surface reaction OC(O)CHCO_ads → CHC(O)O_ads + CO_ads over Rh(100) by rev-vdW-DF2 (remark: not checked against measurements) -> Δ_rE for separately adsorbed species -0.36 eV